Calculated properties

* Ba₂InGe₂ [No. 12]: r2SCAN absorption cross section per particle volume (C_abs/V) for a small sphere immersed in water, 400 to 700 nm 13 μm²/μm³, absorption cross section per particle volume (C_abs/V) for a small sphere immersed in water, 700 to 1350 nm 5.9 μm²/μm³
* Mn₂Pd₄Au₃ [No. 12]: r2SCAN Mn 3d electron count per atom (filled states) 5.4, centroid of the occupied Mn 3d PDOS (E_F = 0) -3.31 eV, Pd 4d electron count per atom (filled states) 9.4, centroid of the occupied Pd 4d PDOS (E_F = 0) -2.60 eV, Au 5d electron count per atom (filled states) 9.7, centroid of the occupied Au 5d PDOS (E_F = 0) -4.58 eV